Calculated properties

## TaTi$_{3}$Si$_{4}$ [Pmmm, No. 47], +4.5% biaxial strain in the (001) plane
PW91 results
density of states N(E) averaged over approximately E$_{F}$ ± 0.2 eV: 0.611 states/eV per atom